DFT results

formula, method, remark, result
SiHCl3 + HCOOH → SiHCl2OCHO + HCl (gas-phase protonolysis), CCSD(T)//ωB97X-D3(BJ), -, reaction enthalpy ΔH_r (298 K) -1.3 kJ/mol
gas-phase reaction Mo(OEt)6 → Mo(OH)(OEt)5 + C2H4, r2SCAN-D4//PBE0-D3(BJ), not checked against measurements, ΔrH(298 K) 82.8 kJ/mol